Crystal	Space group	System	Theory	Average electron effective mass [m₀]
tetragonal BiOI	P4/nmm	sheet, 2 layers	LDA	0.18